According to LAK on r2SCAN geometries, an O atom (bonded to 2 In and 1 Ga; 3.62 Å from the defect) at interstitial H (charge +1; as a hydroxyl; nearest metals Ga at 2.6 Å, Zn at 2.7 Å, In at 2.7 Å, In at 3.0 Å and In at 3.0 Å) in melt-quenched amorphous InGaZnO$_{4}$ (quench rate 270 K/ps) (remark: such values missed their lab check; a learned potential made the glass; includes a lasting rearrangement of the glass) has a quadrupole coupling C_Q of ¹⁷O of 5.23 MHz.